amorphous phase of In-Ga-Zn-O with 2:3:1 cation stoichiometry, Ga atom (with a share of the trapped electrons; neighbours O at 1.82, 1.88 and 1.94 Å; nearest metal Zn at 2.45 Å; 1.28 Å from the defect) at an O vacancy (charge 0; the missing O was bonded to 1 In, 1 Ga and 2 Zn; nearest metals Ga at 1.3 Å, Zn at 1.8 Å, Zn at 1.9 Å, In at 2.4 Å and In at 3.3 Å) by r2SCAN (remark: such values missed their lab check; a learned potential made the glass) -> C_Q (e²qQ/h) of ⁷¹Ga 20.6 MHz, electric-field-gradient (EFG) asymmetry η 0.46
amorphous ternary oxide containing indium and gallium in a mole ratio of 1 to 5, Ga atom (bonded to 5 O; 3.56 Å from the defect) at an O vacancy (charge +2; the missing O was bonded to 3 Ga; nearest metals Ga at 1.6 Å, Ga at 2.4 Å, Ga at 3.1 Å, In at 3.3 Å and Ga at 3.6 Å) by HSE06 on r²SCAN geometries (remark: such values missed their lab check; a learned potential made the glass; includes a lasting rearrangement of the glass) -> C_Q (e²qQ/h) of ⁷¹Ga -13.5 MHz